Computed values

compound, space group, theory, remark, enthalpy of formation [eV atom⁻¹]
cubic NiSc2Se4, "Fd-3m, cubic", PBE, not the ground state, -1.16
orthorhombic Ni3IrSi8, "Cmmm, orthorhombic", SevenNet-0 (machine-learned potential), -, -0.40
trigonal VNb3Se4Te4, "P3m1, trigonal", PBEsol, doubtful: it includes the strain energy of another functional's geometry, -0.62
orthorhombic Hf2FeKO6, "Amm2, orthorhombic", PBEsol, not the ground state, -2.46
ScAlN2, R-3m, PET-MAD-S 1.6 (machine-learned potential), -, -1.79
Ge11Si, Cm, PBEsol, doubtful: it includes the strain energy of another functional's geometry, 0.01
hexagonal CuRu, "P-6m2, hexagonal", SevenNet-l3i5 (machine-learned potential), -, 0.30
monoclinic Cr2CuS4, "C2/m, monoclinic", SevenNet-0 (machine-learned potential), not the ground state, -0.55
hexagonal Hf2SrPbO6, "P-6m2, hexagonal", r²SCAN, -, -2.82
cubic TaMgO3, "Pm-3m, cubic", PBEsol, -, -2.33
SrGe2Si2, P-3m1, rSCAN, -, -0.12
TiWN2, P3m1, PET-OMat-S (machine-learned potential), -, -0.75
hexagonal ReMoS4, "P-6m2, hexagonal", PET-OMat-S (machine-learned potential), doubtful: it includes the strain energy of another functional's geometry, -0.56
monoclinic NbAsO5, "Cc, monoclinic", r²SCAN, doubtful: it includes the strain energy of another functional's geometry, -2.00
trigonal B3NPAs, "P3m1, trigonal", PBE, -, -0.02
rhombohedral HgAu3MnBe3, "R3, rhombohedral", PET-OMat-S (machine-learned potential), -, 0.03